Computed values

1. Ir2VSn(111) surface in I4/mmm, #139: r2SCAN work function 4.4 eV